Calculated properties

baddeleyite-type hafnium oxide, vacant O site complexed with N incorporated on the O sublattice (VO–NO), on the O site with 4 Hf neighbours at a mean 2.20 Å and the O site with 4 Hf neighbours at a mean 2.20 Å, net spin 0 μB at charge -1 and 1 μB at charge -2, in a metastable form at charge -2 by HISS (remark: the pair isn't bound at some charges; such values missed their lab check) => structural relaxation energy of the q = -1 state from the atomic positions of the q = -2 state 0.85 eV, HR factor, q = -1, starting at the q = -2 geometry 22, effective mode energy in charge state -1, one-dimensional -1/-2 configuration coordinate 30 meV, effective mode energy in charge state -2, one-dimensional -1/-2 configuration coordinate 29 meV
diamond cubic Si [Fd-3m], Al on Si's site next to Ga on Si's site, net spin 1 μB at charge -1 and 0 μB at charge -2 by r²SCAN (remark: the pair isn't bound at some charges; such values missed their lab check) => structural relaxation energy of the q = -1 state from the atomic positions of the q = -2 state 0.16 eV, HR factor, q = -1, starting at the q = -2 geometry 6.8, effective mode energy in charge state -1, one-dimensional -1/-2 configuration coordinate 24 meV, structural relaxation energy of the q = -2 state from the atomic positions of the q = -1 state 0.18 eV, HR factor, q = -2, starting at the q = -1 geometry 6.6, effective mode energy in charge state -2, one-dimensional -1/-2 configuration coordinate 27 meV
4H-silicon carbide, interstitial H complexed with Mg incorporated on the Si sublattice (H(i)–Mg(Si)), on the quasi-cubic site of Si, net spin 1 μB at charge 0 and 0 μB at charge -1 by DD-r2SCAN (remark: such values missed their lab check) => structural relaxation energy of the q = 0 state from the atomic positions of the q = -1 state 0.31 eV, HR factor, q = 0, starting at the q = -1 geometry 4.7, effective mode energy in charge state 0, one-dimensional 0/-1 configuration coordinate 56 meV, structural relaxation energy of the q = -1 state from the atomic positions of the q = 0 state 0.40 eV, HR factor, q = -1, starting at the q = 0 geometry 5.6, effective mode energy in charge state -1, one-dimensional 0/-1 configuration coordinate 63 meV
gallium nitride, vacant N site complexed with P incorporated on the N sublattice (VN–PN), net spin 0 μB at charge +1 and 1 μB at charge 0, in a metastable form at charge +1 by r²SCAN (remark: such values missed their lab check) => structural relaxation energy of the q = +1 state from the atomic positions of the q = 0 state 0.71 eV, HR factor, q = +1, starting at the q = 0 geometry 26, effective mode energy in charge state +1, one-dimensional +1/0 configuration coordinate 23 meV, structural relaxation energy of the q = 0 state from the atomic positions of the q = +1 state 0.66 eV, HR factor, q = 0, starting at the q = +1 geometry 23, effective mode energy in charge state 0, one-dimensional +1/0 configuration coordinate 24 meV